Calculated properties

AlInMgO₈Zn₄ (R3m) by DFT (r2SCAN) => formation enthalpy -2.11 eV atom⁻¹